Simulation summary

formula; symmetry; case; theory; DOS near EF (about ±0.2 eV) [states/eV per atom]
Ag-Al compound Ag4Al7; C2/m; (001) surface plane, thickness t = 13.1 Å; r²SCAN; 0.348